Calculated properties

According to ωB97X-D3(BJ), the gas-phase ligand exchange Ti(N(CH3)2)3Cp + Si2H6 → TiH(N(CH3)2)2Cp + CH3N(CH3)SiH2SiH3 has a Ti-N distance (reacting bond in the first reactant) of 1.91 Å, a Ti-N Mayer bond order (reacting bond in the first reactant) of 1.00, a Hirshfeld charge on the Ti in the first reactant of 0.44 e, a Si-H distance (reacting bond in the second reactant) of 1.49 Å, a Si-H Mayer bond order (reacting bond in the second reactant) of 0.95 and a Hirshfeld charge on the Si at the reaction site in the second reactant of 0.2 e.
According to B3LYP-D4/C-PCM, the fourth intermediate in the aqueous cleavage of the Ti-N bond of Ti(NH2)3-NHTi(NH2)3 (a cluster model of a nitrogen-rich nitride of Ti) by HO2⁻ (keeping its O-O bond) (3 further explicit waters, etchant at 1 mol/L, a path on which the metal first binds the new group; at this point: with the bond whole and a new group other than water on the metal) has a Ti-N distance (bond to the leaving group) of 2.205 Å.
According to B3LYP-D4/C-PCM, the third transition state in the aqueous cleavage of the Ti-N bond of Ti(OH)3-NHTi(OH)3 (a cluster model of the oxidised surface of a nitride of Ti) by H2SO4 (3 further explicit waters, etchant at 1 mol/L, its parts already together, a path on which the metal first binds the new group; at this point: Ti-N breaks) has a Ti-N distance (bond to the leaving group) of 3.024 Å and a magnitude of the imaginary frequency of 78 cm-1.
At the B3LYP-D4/C-PCM level, the third transition state in the aqueous cleavage of the Ti-N bond of Ti(OH)3-NH2 (a cluster model of the oxidised surface of a nitride of Ti) by H2O2 (keeping its O-O bond) (3 further explicit waters, etchant at 1 mol/L, a path on which the metal first binds the new group; at this point: H transfer) shows a Ti-N distance (bond to the leaving group) of 2.242 Å and a magnitude of the imaginary frequency of 598 cm-1.
According to B3LYP-D4/C-PCM, the reaction intermediate of aqueous Ti–N bond cleavage by HCl in TiF3-NH2, a molecular cluster representing the oxidized surface of Ti nitride (3 further explicit waters, etchant at 1 mol/L, its parts already together, a path on which the metal first binds the new group; at this point: with the bond whole and a new group other than water on the metal) has a Ti-N distance (bond to the leaving group) of 2.205 Å.
At the B3LYP-D4/C-PCM level, the third transition state in the aqueous cleavage of the Ti-N bond of TiF3-NHTi(OH)3 (a cluster model of the oxidised surface of a nitride of Ti) by HF with H3O⁺ (3 further explicit waters, etchant at 1 mol/L, its parts already together, a path on which the metal first binds the new group; at this point: Ti-N breaks and H transfer) shows a Ti-N distance (bond to the leaving group) of 2.859 Å and a magnitude of the imaginary frequency of 63 cm-1.